Computed values

PtCoO2 (space group R-3m) was studied in DFT (PBEsol), where its cell volume per atom equals 10.1 A^3/atom.